We ran r²SCAN+rVV10 on a free-standing ZrO2 slab (parent phase: polar orthorhombic Pca21, orientation: (011), cation layers: 10) (uncapped clean surfaces, c-axis polar) (remark: not checked against measurements; it may have no barrier to the lower form; only metastable) and found that its interlayer separation Δz between cation planes 7 and 8 (plane 1 at the positive polar surface) is 1.682 Å, its interlayer separation Δz between cation planes 8 and 9 (plane 1 at the positive polar surface) is 2.003 Å and its interlayer separation Δz between cation planes 9 and 10 (plane 1 at the positive polar surface) is 1.487 Å.